At the HSE06 level, Y6InSnC2 [Fm-3m] shows a Poisson's ratio (Hill average) of 0.173, a longitudinal speed of sound in a polycrystal of 5.698 km/s, a transverse speed of sound in a polycrystal of 3.584 km/s and an elastic Debye temperature of 410.6 K.

At the PBEsol level, LaYPt2 [Amm2] shows a Poisson's ratio (Hill average) of 0.362, a longitudinal speed of sound in a polycrystal of 3.589 km/s, a transverse speed of sound in a polycrystal of 1.667 km/s and an elastic Debye temperature of 196.8 K.